Simulation summary

DFT (PBEsol) predicts that orthorhombic InGa2P3 in Cmc2_1 (+1.2% biaxial strain in the (100) plane) has an E_strained − E_unstrained of 3.183 meV/atom and an avg. in-plane stress (+ = tension) of 1.936 GPa.

DFT (r2SCAN) predicts that MgSeO4 in I-4 (+1.5% biaxial strain in the (001) plane, other dimensions held) has an E_strained − E_unstrained of 0.697 meV/atom and an avg. in-plane stress (+ = tension) of 0.396 GPa.

DFT (r2SCAN) gives monoclinic MgPb2SnS4 in P2/m (-1.2% uniaxial strain along [100]) an E_strained − E_unstrained of 0.663 meV/atom and a stress along the uniaxial loading direction (positive for tension) of -0.770 GPa.

DFT (r2SCAN) predicts that rhombohedral Al4C3 in R-3m (+5.4% shear strain between [0001] and [11-20]) has an E_strained − E_unstrained of 12.09 meV/atom and a shearing stress of 6.245 GPa.

DFT (r2SCAN) gives tetragonal ordered Ga0.25Al0.75P0.5Sb0.5 in P-4m2 (+1% uniaxial strain along [001]) an E_strained − E_unstrained of 0.547 meV/atom and a stress along the uniaxial loading direction (positive for tension) of 0.722 GPa.

MACE-MPA-0 (machine-learned potential) gives Ba3In2O6 in I4/mmm (+2% uniaxial strain along [110], other dimensions held) an E_strained − E_unstrained of 3.629 meV/atom and a stress along the uniaxial loading direction (positive for tension) of 3.139 GPa.

PET-OMAD-S (machine-learned potential) predicts that trigonal AlBNP in P3m1 (-0.75% biaxial strain in the (0001) plane) has an E_strained − E_unstrained of 1.641 meV/atom and an avg. in-plane stress (+ = tension) of -3.131 GPa.

PET-OMat-S (machine-learned potential) gives Ca5NbO6 in C2/m (-1.2% uniaxial strain along [100]) an E_strained − E_unstrained of 1.093 meV/atom and a stress along the uniaxial loading direction (positive for tension) of -2.145 GPa.

DFT (PBEsol) gives orthorhombic In2Al2NP3 in Amm2 (-1.5% biaxial strain in the (001) plane) an E_strained − E_unstrained of 3.043 meV/atom and an avg. in-plane stress (+ = tension) of -1.665 GPa.

DFT (PBEsol) predicts that monoclinic ordered Ta0.25Nb0.75As0.5P0.5 in Cm (-3.6% biaxial strain in the (001) plane, other dimensions held) has an E_strained − E_unstrained of 61.34 meV/atom and an avg. in-plane stress (+ = tension) of -18.20 GPa.

PET-OMat-S (machine-learned potential) predicts that tetragonal Sc3ZrCu2 in P4/mmm (+1.2% biaxial strain in the (001) plane) has an E_strained − E_unstrained of 1.661 meV/atom and an avg. in-plane stress (+ = tension) of 1.136 GPa.

PET-OMat-S (machine-learned potential) gives 33R-SiC in R3m (+1% biaxial strain in the (11-20) plane, other dimensions held) an E_strained − E_unstrained of 3.501 meV/atom and an avg. in-plane stress (+ = tension) of 5.277 GPa.

r2SCAN+rVV10 predicts that hexagonal AgCuAl2O4 in P-6m2 (-3.6% biaxial strain in the (0001) plane) has an E_strained − E_unstrained of 36.19 meV/atom and an avg. in-plane stress (+ = tension) of -16.78 GPa.

DFT (PBEsol) predicts that tetragonal GaB2N2P in I-4m2 (+2.4% biaxial strain in the (001) plane, other dimensions held) has an E_strained − E_unstrained of 15.54 meV/atom and an avg. in-plane stress (+ = tension) of 10.57 GPa.

MACE-MPA-0 (machine-learned potential) gives Na2Pd3O4 in Immm (+2% uniaxial strain along [001]) an E_strained − E_unstrained of 1.999 meV/atom and a stress along the uniaxial loading direction (positive for tension) of 2.465 GPa.

BEEF-vdW gives HgZn2SeTe2 in Imm2 (+1% uniaxial strain along [010], other dimensions held) an E_strained − E_unstrained of 0.579 meV/atom and a stress along the uniaxial loading direction (positive for tension) of 0.636 GPa.

MACE-MPA-0 (machine-learned potential) gives tetragonal CsNaPdH2 in I4mm (-0.75% biaxial strain in the (001) plane) an E_strained − E_unstrained of 0.251 meV/atom and an avg. in-plane stress (+ = tension) of -0.241 GPa.

DFT (PBEsol) predicts that tetragonal ordered AlP0.2Sb0.8 in I-4 (-2.4% biaxial strain in the (001) plane) has an E_strained − E_unstrained of 9.127 meV/atom and an avg. in-plane stress (+ = tension) of -2.273 GPa.

GFN1-xTB (tight binding) predicts that orthorhombic ordered Al0.75Ga0.25P0.5As0.5 in Amm2 (+0.8% uniaxial strain along [100]) has an E_strained − E_unstrained of 0.398 meV/atom and a stress along the uniaxial loading direction (positive for tension) of 0.723 GPa.

DFT (PBEsol) predicts that rhombohedral ordered CdSe0.5Te0.5 in R3m (+2% uniaxial strain along [0001]) has an E_strained − E_unstrained of 2.105 meV/atom and a stress along the uniaxial loading direction (positive for tension) of 1.107 GPa.

PET-OMat-S (machine-learned potential) gives rhombohedral ordered Hg0.4Zn0.6S0.4Te0.6 in R3m (+1% biaxial strain in the (10-10) plane, other dimensions held) an E_strained − E_unstrained of 1.777 meV/atom and an avg. in-plane stress (+ = tension) of 0.991 GPa.

DFT (PBEsol) predicts that orthorhombic ordered In0.75Al0.25P0.5As0.5 in Amm2 (+1.5% uniaxial strain along [001]) has an E_strained − E_unstrained of 1.028 meV/atom and a stress along the uniaxial loading direction (positive for tension) of 0.882 GPa.

DFT (PBEsol) predicts that SrMgSe2 in R-3m (+1.5% biaxial strain in the (0001) plane) has an E_strained − E_unstrained of 3.212 meV/atom and an avg. in-plane stress (+ = tension) of 1.399 GPa.

DFT (r2SCAN) gives Rh2O3(II)-type In2O3 (+1.5% uniaxial strain along [010], other dimensions held) an E_strained − E_unstrained of 2.547 meV/atom and a stress along the uniaxial loading direction (positive for tension) of 4.369 GPa.